DFT results

Formula & Case & Theory & Remark & C11 component of the monolayer's 2D stiffness tensor [N/m] & C12 component of the monolayer's 2D stiffness tensor [N/m] \\
\hline
untwisted (0°) bilayer GaSe under in-plane interlayer translation from AbbA BccB to AbbA CaaC & under +4% biaxial strain, stacking listed bottom to top, anions in uppercase & r²SCAN+rVV10 & not checked against measurements & 61.0 & 10.8 \\